Calculated properties

An O atom (neighbours Ga at 1.85 Å (which has 4 O), In at 2.19 Å (6 O), In at 2.23 Å (6 O), In at 2.63 Å (6 O); 3.93 Å from the defect) at an O vacancy (charge +2; the missing O was bonded to 2 Ga and 1 Zn; nearest metals Ga at 2.3 Å, Zn at 2.4 Å, Ga at 2.4 Å, Ga at 3.1 Å and In at 3.5 Å) in amorphous InGaZnO₄ was studied in HSE06 ΔSCF on r²SCAN geometries (remark: not checked against measurements; a learned potential made the glass; without the cell's charged background, about 0.2 eV higher per unit of positive charge), where its oxygen 1s core-level binding energy minus its mean value in the film without defects equals -0.11 eV.